Computed values

Calculations on electron transport in Hf2Pt2InSb in I-42d with HSE06 with spin–orbit coupling yield a S (600 K, doping 1e+18 cm⁻³) of -655 μV/K, a S (600 K, doping 1e+19 cm⁻³) of -457 μV/K, a S (600 K, doping 1e+20 cm⁻³) of -262 μV/K and a S (600 K, doping 1e+21 cm⁻³) of -90 μV/K.